First-principles data

## cubic SrTiO3 in Pm-3m, Cu on Sr's site
HSE06 hybrid DFT results
remark: The perfect crystal gains by a distortion that a defect or a carrier set off in another calculation, so it is probably unstable at 0 K, and these numbers are for the undistorted form
(+1/0) thermodynamic transition level above the valence band edge: 0.95 eV
(+1/0) thermodynamic transition level below the conduction band edge: 2.39 eV
(0/−1) thermodynamic transition level above the valence band edge: 2.48 eV
(0/−1) thermodynamic transition level below the conduction band edge: 0.85 eV

## triclinic Na2Ba2UO2S4 in P-1, O vacancy
HSE06 hybrid DFT results
remark: further charges may be stable
(+2/+1) thermodynamic transition level above the valence band edge: 0.24 eV
(+2/+1) thermodynamic transition level below the conduction band edge: 2.32 eV
(+1/0) thermodynamic transition level above the valence band edge: 1.48 eV
(+1/0) thermodynamic transition level below the conduction band edge: 1.08 eV

## Zn2Te3O8 in C2/c, interstitial Te
r2SCAN with HSE06 band edges results
remark: further charges may be stable
(−1/−2) thermodynamic transition level above the valence band edge: 3.15 eV
(−1/−2) thermodynamic transition level below the conduction band edge: 1.60 eV

## triclinic ordered Hf0.75Ti0.25O2 in P-1, O vacancy, site multiplicity 2, Wyckoff letter i, coordinates 0.43, 0.66, 0.92
HSE06 hybrid DFT results
remark: further charges may be stable
(+2/+1) thermodynamic transition level above the valence band edge: 3.96 eV
(+2/+1) thermodynamic transition level below the conduction band edge: 0.71 eV
(+1/0) thermodynamic transition level above the valence band edge: 4.18 eV
(+1/0) thermodynamic transition level below the conduction band edge: 0.49 eV

## tetragonal Ga2TeS2 in I4_1md, antisite Te on the Ga sublattice
DD-RSH-CAM results
remark: further charges may be stable
(−1/−3) thermodynamic transition level above the valence band edge: 2.36 eV
(−1/−3) thermodynamic transition level below the conduction band edge: 1.13 eV

## orthorhombic ordered Ga0.25Al0.75N in Pmn2_1, antisite N on the Al sublattice, 2a position with (x, y, z) = (0, 0.83, 0.5)
HSE06 hybrid DFT results
(−3/−4) thermodynamic transition level above the valence band edge: 4.79 eV
(−3/−4) thermodynamic transition level below the conduction band edge: 0.18 eV

## Ba6SrZr(BO3)6 in R-3, Al on Zr's site
r2SCAN with HSE06 band edges results
remark: further charges may be stable
(0/−1) thermodynamic transition level above the valence band edge: 1.50 eV
(0/−1) thermodynamic transition level below the conduction band edge: 4.38 eV

## tetragonal PdB2O4 in I-42d, O vacancy, Wyckoff 8d, x = 0.25, y = 0.25, z = 0.12
HSE06 hybrid DFT results
remark: further charges may be stable
(+2/+1) thermodynamic transition level above the valence band edge: 0.71 eV
(+2/+1) thermodynamic transition level below the conduction band edge: 2.21 eV
(+1/0) thermodynamic transition level above the valence band edge: 2.86 eV
(+1/0) thermodynamic transition level below the conduction band edge: 0.07 eV